* rhombohedral InTeI (R3m, No. 160): HSE06 calculated E_g (direct) 1.84 eV
* trigonal CaMn2N2 (P-3m1, No. 164): HSE06 calculated E_g (direct) 1.37 eV
* monoclinic SbSCl (C2/m, No. 12): HSE06 calculated E_g (direct) 2.46 eV
* orthorhombic BiVO4 (Pmn21, No. 31): r²SCAN calculated E_g (direct) 3.31 eV
* K2AuP (Cmcm): r²SCAN+rVV10 calculated E_g (direct) 1.11 eV
* rhombohedral Li3BiSeBr4 (R3m, No. 160): HSE06 calculated E_g (direct) 1.92 eV
* monoclinic FeGaTe2 (C2/m, No. 12): HSE06 calculated E_g (direct) 1.01 eV
* rock-salt AgCl (Fm-3m, No. 225): HSE06 calculated E_g (direct) 4.53 eV; vs measured: smallest direct gap 5.15 eV (single crystal, direct transition at zone centre)
* rhombohedral CdUO4: HSE06 calculated E_g (direct) 3.80 eV
* trigonal LiTiTe2 (P-3m1, No. 164): HSE06 calculated E_g (direct) 0.80 eV
* monoclinic Ba2Cd(BO3)2 (C2/m, No. 12): HSE06 calculated E_g (direct) 5.04 eV
* cubic Ra2YNbO6 (Fm-3m, No. 225): r²SCAN calculated E_g (direct) 3.51 eV
* monoclinic TlSbS2 (Cm, No. 8): HSE06 calculated E_g (direct) 0.72 eV; vs measured: TlSbS2 (P-1): smallest direct gap 1.69 eV (300 K, reflectivity)
* Rb3AuPb4H2 (P-4m2): HSE06 calculated E_g (direct) 0.41 eV
* CaGaGeH (P3m1): PBE calculated E_g (direct) 0.81 eV
* tetragonal BaAuSF (P42/ncm, No. 138): r²SCAN+rVV10 calculated E_g (direct) 1.88 eV
* RbSn2Cl5 (I4/mcm): HSE06 calculated E_g (direct) 3.88 eV, calculated electronic band gap E_g with SOC included 3.72 eV
* orthorhombic CdSnI4 (Pmma, No. 51): HSE06 calculated E_g (direct) 1.78 eV
* trigonal KNaSO4 (P3m1, No. 156): HSE06 calculated E_g (direct) 7.26 eV
* tetragonal MgIn2SiP4 (I-42m, No. 121): r²SCAN calculated E_g (direct) 2.06 eV
* trigonal NaAuSc2O4 (P-3m1, No. 164): HSE06 calculated E_g (direct) 3.14 eV
* tetragonal ReGa2Ge (P42/mnm, No. 136): r²SCAN calculated E_g (direct) 0.41 eV
* rhombohedral Mg4Se3S (R3m, No. 160): HSE06 calculated E_g (direct) 3.69 eV
* Sr2(O2)F2 (C2/m): HSE06 calculated E_g (direct) 5.60 eV